compound; system; theory; remark; oxygen-17 quadrupolar coupling C_Q [MHz]
a-InGaZnO4 (low density, 5.53 g/cc); "O atom (bonded to 1 In and 2 Ga; 3.46 Å from the defect) at an O vacancy (charge 0; the missing O was bonded to 1 Ga and 2 Zn; nearest metals Ga at 1.4 Å, Zn at 1.8 Å, Ga at 2.9 Å, Zn at 3.1 Å and Ga at 3.8 Å)"; LAK on r2SCAN geometries; "such values missed their lab check; a learned potential made the glass"; 5.07